Computed values

When Li2PtAl3O6 in P6_3/mmc is calculated with DFT (r2SCAN), the lowest plasma energy Ep over electric-field directions is 0.01 eV, the ωp,mid/ωp,max (principal values) is 1, the fraction of incident solar radiation absorbed by a flat surface is 69 %, the visible light transmittance of a film 10 nm thick is 84 %, the −ε1/ε2 at 633 nm is 0.00 and the reflectance (633 nm) is 14 %. We ran DFT (r2SCAN) on Na2TlW2Mo2O12 in P42/nnm and found that its lowest plasma energy Ep over electric-field directions is 4.74 eV, its ωp,mid/ωp,max (principal values) is 1, its fraction of incident solar radiation absorbed by a flat surface is 49 %, its visible light transmittance of a film 200 nm thick is 9 %, its −ε1/ε2 at 555 nm is 0.00 and its reflectance (555 nm) is 7 %.